Computed values

According to r2SCAN+rVV10, AlN, layered hexagonal, buckling suppressed by constraint, cation-site dopants Mg (12.5%) and W (4.17%) (stress-free, one quasi-random Al40Mg6W2N48 cell) has an effective coordination number of N of 4.5 and a mean bond length of N of 1.959 Å. According to r2SCAN+rVV10, tetragonal Hf0.5Zr0.5O2 (P42/nmc) doped with nitrogen on 3.12% of the anion sites, charge-balanced by oxygen vacancies on 1.56% of the O sites (clamped to the polar phase's (001) plane at -2% biaxial strain, in its own lowest orientation, one quasi-random Hf16Zr16O61N2 cell) has an effective coordination number of N of 3.9 and a mean bond length of N of 2.146 Å. At the r2SCAN+rVV10 level, Be+Hf co-substituted rocksalt AlN (cation-site fractions: 25% Be, 25% Hf) (stress-free, one quasi-random Al24Be12Hf12N48 cell) shows an effective coordination number of N of 4.2 and a mean bond length of N of 1.959 Å. At the r2SCAN+rVV10 level, zinc blende AlN with Si on 8.33% of the cation sites and C on 8.33% of the anion sites (stress-free, one quasi-random Al44Si4C4N44 cell) shows an effective coordination number of N of 4.0 and a mean bond length of N of 1.888 Å. According to r2SCAN+rVV10, Mg+Mo co-substituted rocksalt GaN (cation-site fractions: 25% Mg, 8.33% Mo) (stress-free, one quasi-random Ga32Mg12Mo4N48 cell) has an effective coordination number of N of 5.6 and a mean bond length of N of 2.107 Å. According to r2SCAN+rVV10, polar orthorhombic (Pca21) ZrO2 with V on 3.12% of the cation sites and N on 1.56% of the anion sites (stress-free, one quasi-random Zr31VO63N cell) has an effective coordination number of N of 1.0 and a mean bond length of N of 1.642 Å. According to r2SCAN+rVV10, layered hexagonal (held flat) AlN with Mg on 25% of the cation sites and Hf on 25% of the cation sites, with the dopants filling adjacent basal planes in turn (stress-free, Al24Mg12Hf12N48 cell) has an effective coordination number of N of 4.6 and a mean bond length of N of 2.040 Å.